DFT results

H2 adsorbed on a full inhibitor layer of benzenethiol (bound by PhSH → C6H5S* + ½ H2; 2.0 per nm²) on bare W(110) (1.48 nm² cell) was studied in transition-state theory on r2SCAN+rVV10 (remark: this method missed its lab check on layers' densities and losses), where its log10 A (s⁻¹), molecular desorption, 250 °C equals 12.4, its 150 °C rate constant for desorption as the intact molecule, as log10(k/s⁻¹) equals 12.7, its 250 °C rate constant for desorption as the intact molecule, as log10(k/s⁻¹) equals 12.6, its 350 °C rate constant for desorption as the intact molecule, as log10(k/s⁻¹) equals 12.6 and its 450 °C rate constant for desorption as the intact molecule, as log10(k/s⁻¹) equals 12.5.